The (Ti_Si + Cl_C) complex in 4H-SiC (4H polytype, charge +3, on the C site with 4 Si at 1.89 Å and the Si site with 4 C at 1.88 to 1.89 Å, atom: Cl with 3 Si at 2.29 to 2.30 Å and 1 Ti at 2.53 Å, part of the defect) was studied in r²SCAN ΔSCF (remark: such values missed their lab check, which had only other elements), where its Cl 2p BE shift referenced to the chlorine-on-carbon defect with charge +3 equals -0.20 eV, its Cl 2p initial-state CLS vs. Cl_C (q = +3) equals -0.22 eV and its final-state contribution to the Cl 2p core-level shift relative to Cl on the C site in charge state +3 equals 0.02 eV.

An O atom (bonded to 1 In and 2 Ga; to 1 In, 2 Ga and 1 Zn without the defect; 2.93 Å from the defect) at an O vacancy with one H 4.2 Å away (charge -1; as H on metal; the missing O was bonded to 1 Ga and 3 Zn; the metals nearest to the vacant site are Zn at 1.4 Å, Zn at 1.4 Å, Zn at 1.6 Å, Zn at 3.4 Å and Zn at 3.4 Å) in amorphous InGaZnO_x (In/Ga/Zn molar ratio 1/3/6) was studied in LAK on r²SCAN geometries (remark: such values missed their lab check; a learned potential made the glass; metals trap two of the electrons, and in HSE06 such forms are almost never as stable as charge +1), where its C_Q (e²qQ/h) of ¹⁷O equals 3.55 MHz.

Within HISS, a V_O–N complex near the a-SiO2/1L-MoS2 interface (1.8 Å into the a-SiO2 from interface 1) (remark: one site in one model; not checked against measurements) is found to have a passivation ΔE referenced to molecular N2, midgap Fermi level of single-layer MoS2, negative if exothermic of -0.63 eV and a passivation reaction energy (negative if exothermic) from NH3, releasing 3/2 H2 (Fermi level at mid-gap of monolayer MoS2) of 0.60 eV.

Within r²SCAN+rVV10, the etch step COF2(g) → COF (on 1 P) + F (on 1 In) (COF2 breaking its C-F bond) on clean InP(110) surface (lateral cell area of 1.47 nm²) (remark: the saddle covers only a later part of the step) is found to have a ZPE(TS) − ZPE(separated reactants) of -0.03 eV.

Within r²SCAN on HSE06 geometries, the (Ge_Al + Ca_Al) complex in corundum (Al2O3) (charge -1, spin 1/2, about C3 symmetry, nucleus: Al with 6 O at 1.85 to 2.00 Å, 3.54 Å from the atom with the most spin, mean of 3 alike) (remark: this charge is never the stable one) is found to have a ²⁷Al quadrupolar coupling constant of -3.74 MHz and a spin-up minus spin-down electron count in the atom's Voronoi cell of 0.002 electrons.

The reaction W(CO)6 → W(CO)5* + CO (neutral ligand's displacement) on hydroxylated monoclinic HfO2(-111) surface with terminal and bridging OH densities of 2.3 and 2.3 nm⁻², respectively (1.31 nm² slab cell) was studied in transition-state theory on r²SCAN+rVV10 (remark: not checked against measurements; a more strongly bound state lies off this path; the barrier may be largely the molecule's release from another site), where its log10 of the rate constant in s⁻¹ from the adsorbed state at 100 °C equals -5.3, its log10 of the rate constant in s⁻¹ from the adsorbed state at 200 °C equals -1.5, its log10 of the rate constant in s⁻¹ from the adsorbed state at 300 °C equals 1.0 and its log10 of the rate constant in s⁻¹ from the adsorbed state at 400 °C equals 2.8.

Within rev-vdW-DF2, the reaction Ru(CH2CHCHCH2)(PhEt)* → Ru(CH2CHCHCH)(PhEt)* + H* on Ru(0001) (PhEt: ethylbenzene) (remark: this method puts whole depositions too far uphill; a bond is so stretched that an adsorbate may be little more than its pieces) is found to have a ΔE_rxn (species adsorbed separately) of -0.72 eV.

Zn_Si defect near the interface between amorphous SiO2 and the amorphous InGaZnO4 beneath it (interface 1, depth 1.0 Å into a-SiO2, 4 oxygen neighbors) was studied in TASK (remark: one site in one model; includes a wider rearrangement of the stack; involves a charge at which the stack's own anions bond to each other; not converged with the cell's size; the same calculation in HSE06 missed its lab check), where its U_eff = E(q+1) + E(q−1) − 2E(q) at q = +1 equals 0.98 eV and its U_eff = E(q+1) + E(q−1) − 2E(q) at q = 0 equals -1.68 eV.

Within PBEsol on rescaled r²SCAN geometries, I trapped at a vacancy of Ti in TiAl3 (I4/mmm) (remark: not checked against measurements; the lowest interstitial has a host atom off its site, which may take a high barrier to reach; a lower, broken-up form of the interstitial isn't counted) is found to have a log10 of the vacancy concentration per host atom required to trap 50% of the I at 100 °C of -45.0, a log10 of the vacancy concentration per host atom required to trap 50% of the I at 400 °C of -25.4 and a log10 of the vacancy concentration per host atom required to trap 50% of the I at 800 °C of -16.3.

gaseous CHClI (name: chloroiodomethyl radical) was studied in G0W0@ωB97X-D3(BJ)//ωB97X-D3(BJ) (remark: not checked against measurements), where its ionisation energy of occupied level 1, counted from the highest, degenerate levels grouped equals 8.3 eV, its ionisation energy of occupied level 2, counted from the highest, degenerate levels grouped equals 10.3 eV, its ionisation energy of occupied level 3, counted from the highest, degenerate levels grouped equals 11.0 eV, its ionisation energy of occupied level 4, counted from the highest, degenerate levels grouped equals 11.7 eV, its ionisation energy of occupied level 5, counted from the highest, degenerate levels grouped equals 13.0 eV and its ionisation energy of occupied level 6, counted from the highest, degenerate levels grouped equals 14.0 eV.

Within r²SCAN+rVV10, a surface Si atom (bonded to Si and 4 Ti, and to Ti of the adsorbate; level with the adsorbate-free surface's top heavy atom; one of 2 alike) beside intact adsorbed TiI4 on bare C54-TiSi2(001) (coverage 0.64 per nm²) (remark: the thin slab distorts; the surface is metastable, as it has a lower form; partly dissociated, with a bond stretched by over 18%) is found to have an interatomic distance between bonded Si atoms of 2.48 angstrom, a shortest Si–Ti bond of 2.56 angstrom, a distance from Si to its farthest bonded Ti neighbor of 2.82 angstrom and a Si–Ti(ads) bond length of 2.49 angstrom.

An O atom (bonded to 1 H at 0.98 Å, 1 Ga at 2.11 Å, 1 In at 2.24 Å and 1 Hf at 2.33 Å; bonded to the added H; 1.9 Å into the amorphous In3GaZn2O8 from the interface) at N on O's site with added H (charge +5; spin moment 1 μB; 1.8 Å into the amorphous In3GaZn2O8 from the interface) in a stack of a-HfO2/a-In3GaZn2O8 stack was studied in r²SCAN ΔSCF on HSE06 geometries (remark: atoms' shifts narrowly missed their lab check; one small model of the interface; the mean of any spin-split line; includes a wider rearrangement of the stack; atoms move off their sites), where its O 1s binding energy shift with respect to the same atom without the defect equals 2.46 eV.

A surface Zn atom (bonded to O and 2 F, and to Cl of the adsorbate; 0.2 Å below the adsorbate-free surface's top heavy atom) beside intact adsorbed SiMe3Cl on fluorinated wurtzite ZnO(10-10) with 11.9 F per nm² (adsorbed at an areal density of 0.75/nm²) was studied in r²SCAN ΔSCF on r²SCAN+rVV10 geometries (remark: its lab check passed, but had no case like this; the surface is metastable, as it has a lower form; its calibration, in a metal, may not carry over; at best metastable, as a reacted form is lower; a bond of the surface opens), where its Zn 2p3/2 binding energy (referenced to the vacuum level of the adsorbate-free surface, calibrated to one measured line) equals 1028.69 eV.

Within r²SCAN on r²SCAN+rVV10 geometries, one Kr atom in amorphous Sc2O3 (at one cell's lowest site, centred 0.8 Å from the nearest atom of the undisturbed glass, closest contact Kr to O 2.69 Å) (remark: not checked against measurements; a learned potential made the glass; bonds of the glass change) is found to have a gas insertion energy E_ins (w.r.t. the free gas, negative for binding) of 3.24 eV.

Within HSE06 (partly with r²SCAN force constants) + T-matrix and Boltzmann transport, Ba_C in diamond (C) (defect charge +2, spin moment 2 μB, concentration 1·10²⁰ cm⁻³, RTA solution at T = 300 K, neglecting scattering by free electrons and holes) (remark: the same calculation in r2SCAN missed its lab check on dopants that give free carriers; leaves out scattering by the defect's spin or reorientation; from a small supercell, whose images affect the defect strongly) is found to have a frequency below which phonons contribute 50% of κL of 12 THz and a phonon MFP Λ at κ_cum/κL = 50% of 150 nm.

Within LAK on r²SCAN geometries, the O atom (of those within 4 Å) whose 1s level changes most at an O vacancy (charge +2) in amorphous InGaZnO4 of low density (4.75 g/cm³) (remark: such values missed their lab check; a learned potential made the glass; some sites aren't minima in HSE06; some sites include a lasting rearrangement of the glass) is found to have a ¹⁷O C_Q magnitude (mean of 36 sites) of 4.17 MHz, a 36-site minimum of the magnitude of C_Q = eQV_zz/h for O-17 of 1.43 MHz, a maximum magnitude of the ¹⁷O quadrupolar coupling constant C_Q over 36 sites of 6.34 MHz, a 1σ width of the distribution of oxygen-17 quadrupolar coupling (C_Q) magnitudes over 36 sites of 1.44 MHz and a ¹⁷O NMR quadrupolar coupling magnitude abs(C_Q), averaged over the 5 sites with 2 O–In and 1 O–Ga bonds each of 4.92 MHz.